Q: What does r2SCAN+rVV10 give for In4As2S3 [Cmc21]?
A: The net magnetization is 0.00 μ_B/atom.

Task: estimate the r²SCAN result for C1 O6 Si2 [No. 148].
Answer: net magnetization 0.00 μ_B/atom

Q: What does r²SCAN give for Au1 Mg1 [No. 141]?
A: The net magnetization is 0.00 μ_B/atom.

Task: estimate the r²SCAN result for Ga2 La1 O6 Y1 [No. 157].
Answer: net magnetization 0.00 μ_B/atom

Q: What does r²SCAN give for AgSbO3 [Fd-3m]?
A: The net magnetization is 0.00 μ_B/atom.

Q: What does HSE give for Cu3 La1 O6 Sr2 [No. 51]?
A: The net magnetization is 0.00 μ_B/atom.

Task: estimate the r2SCAN+D4 result for Li2 S4 W1 [No. 121].
Answer: net magnetization 0.00 μ_B/atom

Q: What does r²SCAN give for Cd2 O7 Sb2 [No. 227]?
A: The net magnetization is 0.00 μ_B/atom.

Q: What does r²SCAN give for In1 N5 W2 [No. 147]?
A: The net magnetization is 0.00 μ_B/atom.

Task: estimate the r²SCAN result for hydrophilite (CaCl$_2$).
Answer: net magnetization 0.00 μ_B/atom

Task: estimate the r²SCAN result for HoRh3B [Pm-3m] (remark: 4f moments left out; the magnetic order is undecided).
Answer: net magnetization 0.10 μ_B/atom

Q: What does r2SCAN+rVV10 give for BiIr2O7 [Aea2] (remark: the magnetic order is undecided)?
A: The net magnetization is 0.03 μ_B/atom.